{"compound": "Mg2Cu6B", "space_group": "Fm-3m", "method": "r2SCAN meta-GGA", "mean atomic volume [Å³/atom]": 12.5}